Computed values

## amorphous InGaZnO4 of low density (5.24 g/cm³), O atom (bonded to 1 Ga and 2 Zn; 3.02 Å from the defect) at an O vacancy (charge +2; the missing O was bonded to 2 Ga and 1 Zn; nearest metals Ga at 2.3 Å, Ga at 2.8 Å, Zn at 3.4 Å and In at 4.0 Å)
HSE06 on r2SCAN geometries results
remark: such values missed their lab check; a learned potential made the glass
nuclear quadrupole coupling constant C_Q of ¹⁷O: 4.85 MHz